First-principles data

1. Si$_2$N$_2$O in Cmc2$_1$, C–P complex (CN–PSi), charge 0, atom: N with 1 P at 1.67 Å and 2 Si at 1.74 to 1.77 Å, 1.7 Å from the defect: r2SCAN ΔSCF (remark: such values missed their lab check) core-level N 1s binding-energy shift (relative to the perfect crystal) 0.62 eV, initial-state part of the N 1s shift (relative to the perfect crystal) 0.72 eV, final-state (screening) part of the N 1s shift (relative to the perfect crystal) -0.10 eV